Computed values

r2SCAN+rVV10 run on Ca₃TeSeS (space group P6₃mc, hexagonal) finished: mass density = 3.71 g/cc, energy relative to the most stable decomposition products = 42 meV atom⁻¹, cohesive energy = 4.70 eV/atom
GGA-PBEsol run on Zr₅Hf₄ (space group P6₃/mmc, hexagonal) finished: mass density = 9.77 g/cc, energy relative to the most stable decomposition products = 30 meV atom⁻¹, N(EF) = 0.88 per eV per atom
r2SCAN+rVV10 run on Sn₄Se₉ (space group C2/m, monoclinic) finished: mass density = 5.62 g/cc, cohesive energy = 3.22 eV/atom
r2SCAN+D4 run on LiB₂₆N₂₆ (space group P1̄, triclinic) finished: mass density = 2.34 g/cc, energy relative to the most stable decomposition products = 32 meV atom⁻¹
r²SCAN run on NaHf₄B₆Bi₂ (space group P3̄m1, trigonal) finished: mass density = 10.57 g/cc, energy relative to the most stable decomposition products = 108 meV atom⁻¹, cohesive energy = 5.98 eV/atom, N(EF) = 0.25 per eV per atom
r2SCAN+U run on WMgYNaO₆ (space group P2₁, monoclinic) finished: mass density = 6.05 g/cc, energy relative to the most stable decomposition products = -15 meV atom⁻¹
r²SCAN run on Rb2PaTaO6 (space group P63/mmc) finished: mass density = 7.07 g/cc, energy relative to the most stable decomposition products = 18 meV atom⁻¹, cohesive energy = 6.37 eV/atom
r²SCAN run on Ti₁₃Sc₃C₈ (space group R3̄m, rhombohedral) finished: mass density = 4.20 g/cc, energy relative to the most stable decomposition products = 72 meV atom⁻¹, cohesive energy = 6.26 eV/atom, N(EF) = 0.62 per eV per atom